DFT results

Li₅GaO₄ (space group Pmmn, #59) by r²SCAN → energy of formation -2.09 eV per atom
Li₂BaZnSbAs (space group C2/m, #12), ISPIN = 1 by GGA-PBE → energy of formation -0.70 eV per atom
Rh₃Zn (space group Pm-3m, #221) by GGA-PBE → energy of formation -0.10 eV per atom
Ga2Zr4NbN3 (space group R3m) by GGA-PBE → energy of formation -1.18 eV per atom
Ac₂MgS₄ (space group Pnma, #62) by HSE → energy of formation -2.14 eV per atom
La₆Ru₃I₂ (space group P-3m1, #164) by r2SCAN+rVV10 → energy of formation -0.69 eV per atom
Be₂PO₂F₅ (space group C2, #5) by GGA-PBE → energy of formation -2.83 eV per atom
Co₃Be₄P (space group R-3m, #166) by r²SCAN → energy of formation -0.25 eV per atom
PrOs₄B₄ (space group P4₂/nmc, #137) by GGA-PBE → energy of formation -0.22 eV per atom
Li₅ON (space group P6₃/mmc, #194) by GGA-PBE → energy of formation -0.96 eV per atom
SrBi₂O₄ (space group I4/mmm, #139) by r2SCAN+rVV10 → energy of formation -1.83 eV per atom
Li₂HgSiO₄ (space group I-42m, #121) by r²SCAN → energy of formation -2.13 eV per atom
zircon-type YVO₄ by GGA-PBE → energy of formation -3.05 eV per atom
Cs₂TiSe₃ (space group Cmcm, #63) by HSEsol → energy of formation -1.44 eV per atom
ordered In₀.₅Al₀.₅Cl₂ (space group Pnna, #52) by r2SCAN+rVV10 → energy of formation -1.61 eV per atom
IrAs (space group F-43m, #216) by r2SCAN+rVV10 → energy of formation 0.02 eV per atom
beta-LiRhO₂ by r²SCAN → energy of formation -1.42 eV per atom
YCo₃Ni₂ (space group P6/mmm, #191) by GGA-PBE → energy of formation -0.19 eV per atom
YTa₂C₂ (space group R-3m, #166) by GGA-PBE → energy of formation -0.47 eV per atom
TiTa₂O₆ (space group C2/m, #12) by r2SCAN+U → energy of formation -3.12 eV per atom
LiPt₂P (space group Fm-3m, #225) by r²SCAN → energy of formation -0.36 eV per atom
Zr₆CdPb (space group P-6m2, #187) by r²SCAN → energy of formation -0.15 eV per atom
SrCa₂N₂ (space group Pbcn, #60) by r²SCAN → energy of formation -0.80 eV per atom
Cs₂InBi (space group I-4, #82), ISPIN = 1 by r²SCAN → energy of formation -0.38 eV per atom